DFT results

## hexagonal In2P2Sr [P63/mmc]
r2SCAN + spin-orbit coupling results
energy separation of the spin-split valence bands: 0.00 meV
valence-band spin-splitting constant: 0.00 eV Å
spin splitting of the conduction band: 0.00 meV
conduction band spin splitting parameter α_c: 0.00 eV Å